At the PBEsol+D3(BJ) level, β-B$_2$O$_3$ shows a theoretical minimum direct band gap of 8.859 eV.

According to DFT-PBEsol, Fe$_2$CoPt$_2$Ni (space group P4mm) has a ΔE$_f$ of -0.08 eV per atom.